Calculated properties

short-circuited Mo(110)/Pca2_1-Hf$_{0.5}$Zr$_{0.5}$O$_2$(001)/Mo(110) heterostructure, 8 cation planes thick, ordered alloy, bcc Mo strained to fit the film, abrupt single-domain model, polarization counted from cubic fluorite, with 1/2 H added for each outermost cation at its top interface, polarized toward the top interface, planes counted from the interface that the polarization points away from by r2SCAN+rVV10 (remark: not checked against measurements) -> out-of-plane polar cation-anion offset in cation plane 2 0.28 Å, out-of-plane polar cation-anion offset in cation plane 3 0.30 Å, out-of-plane polar cation-anion offset in cation plane 4 0.30 Å, out-of-plane polar cation-anion offset in cation plane 5 0.30 Å, out-of-plane polar cation-anion offset in cation plane 6 0.31 Å, out-of-plane polar cation-anion offset in cation plane 7 0.31 Å
short-circuited W(110)/Pca2_1-Hf$_{0.5}$Zr$_{0.5}$O$_2$(001)/W(110) heterostructure, 8 cation planes thick, ordered alloy, bcc W strained to fit the film, abrupt single-domain model, polarization counted from cubic fluorite, with 1 O removed for each outermost cation at its top interface, polarized away from the top interface, planes counted from the interface that the polarization points away from by r2SCAN+rVV10 (remark: not checked against measurements) -> out-of-plane polar cation-anion offset in cation plane 2 0.30 Å, out-of-plane polar cation-anion offset in cation plane 3 0.31 Å, out-of-plane polar cation-anion offset in cation plane 4 0.31 Å, out-of-plane polar cation-anion offset in cation plane 5 0.32 Å, out-of-plane polar cation-anion offset in cation plane 6 0.32 Å, out-of-plane polar cation-anion offset in cation plane 7 0.32 Å
short-circuited Ru(0001)/Pca2_1-Hf$_{0.5}$Zr$_{0.5}$O$_2$(111)/Ru(0001) heterostructure, 6 cation planes thick, ordered alloy, hcp Ru strained to fit the film, abrupt single-domain model, polarization counted from cubic fluorite, with 1/2 O removed and 1/2 N added for each outermost cation at its top interface, polarized away from the top interface, planes counted from the interface that the polarization points away from by r2SCAN+rVV10 (remark: not checked against measurements) -> out-of-plane polar cation-anion offset in cation plane 2 0.18 Å, out-of-plane polar cation-anion offset in cation plane 3 0.19 Å, out-of-plane polar cation-anion offset in cation plane 4 0.19 Å, out-of-plane polar cation-anion offset in cation plane 5 0.19 Å, out-of-plane polar cation-anion offset in cation plane 6 0.24 Å
a shorted capacitor of polar (Pca21) Hf0.5Zr0.5O2 (001) between Ti-ended TiN(111) electrodes, 8 cation planes thick, ordered alloy, rock-salt TiN strained to fit the film, abrupt single-domain model, polarization counted from cubic fluorite, polarized from bottom to top, with one O vacancy between cation planes 1 and 2 from the bottom, on a site that is threefold in the bulk, one per 79 Å², neutral cell, planes counted from the interface that the polarization points away from by r2SCAN+rVV10 (remark: not checked against measurements; the film became distorted at an interface) -> out-of-plane polar cation-anion offset in cation plane 2 0.25 Å, out-of-plane polar cation-anion offset in cation plane 3 0.26 Å, out-of-plane polar cation-anion offset in cation plane 4 0.26 Å, out-of-plane polar cation-anion offset in cation plane 5 0.26 Å, out-of-plane polar cation-anion offset in cation plane 6 0.26 Å, out-of-plane polar cation-anion offset in cation plane 7 0.17 Å
IrAl(110)/Pca2_1-Hf$_{0.5}$Zr$_{0.5}$O$_2$(001)/IrAl(110) heterostructure under short-circuit boundary conditions, 8 cation planes thick, ordered alloy, CsCl-type IrAl strained to fit the film, abrupt single-domain model, polarization counted from cubic fluorite, polarized from bottom to top, with one O vacancy in the outermost layer at the bottom interface, one per 79 Å², neutral cell, planes counted from the interface that the polarization points away from by r2SCAN+rVV10 (remark: not checked against measurements) -> out-of-plane polar cation-anion offset in cation plane 2 0.28 Å, out-of-plane polar cation-anion offset in cation plane 3 0.30 Å, out-of-plane polar cation-anion offset in cation plane 4 0.30 Å, out-of-plane polar cation-anion offset in cation plane 5 0.30 Å, out-of-plane polar cation-anion offset in cation plane 6 0.31 Å, out-of-plane polar cation-anion offset in cation plane 7 0.32 Å
short-circuited Ir(110)/Pca2_1-Hf$_{0.5}$Zr$_{0.5}$O$_2$(001)/Ir(110) heterostructure, 8 cation planes thick, ordered alloy, fcc Ir strained to fit the film, abrupt single-domain model, polarization counted from cubic fluorite, polarized from bottom to top, with one O vacancy in the outermost layer at the bottom interface, one per 79 Å², neutral cell, planes counted from the interface that the polarization points away from by r2SCAN+rVV10 (remark: not checked against measurements) -> out-of-plane polar cation-anion offset in cation plane 2 0.30 Å, out-of-plane polar cation-anion offset in cation plane 3 0.31 Å, out-of-plane polar cation-anion offset in cation plane 4 0.31 Å, out-of-plane polar cation-anion offset in cation plane 5 0.31 Å, out-of-plane polar cation-anion offset in cation plane 6 0.32 Å, out-of-plane polar cation-anion offset in cation plane 7 0.33 Å